Crystal & Symmetry & Case & Method & N(E) within ~0.2 eV of E$_F$ [states/eV per atom] \\
\hline
BaSnZnSb$_2$ & Cmc2$_1$ & at 2 GPa & r²SCAN & 0.103 \\